DFT results

Within r²SCAN, a germanium dopant on a carbon site (GeC) in cubic C1 Mn3 Sn1 [Pm3̄m] (1 in every 8 substituted) (remark: doubtful) is found to have a net spin magnetization integrated over the cell of 88.01 Bohr magnetons. monoclinic Pd5 Pt1 [C2/m] was studied in PET-MAD-S 1.6 (machine-learned potential), where its E_f equals -0.04 eV per atom. The neutral argon interstitial (Arᵢ) in trigonal Ag2 Au7 [P3̄1m] (in the gold-rich limit, using a cell of 27 atoms) was studied in PET-OMAD-S (machine-learned potential), where its E_form equals 8.52 eV. Within HSE06, Mn substituting for Cr in Zn2CrAl3O8 [R-3m] (1 in 4) is found to have an a of 5.730 Å, a unit cell dimension c of 14.26 Å, a mean dopant–neighbour distance over the 6 closest atoms of 1.999 Å and a volume change per atom of 0.216 %.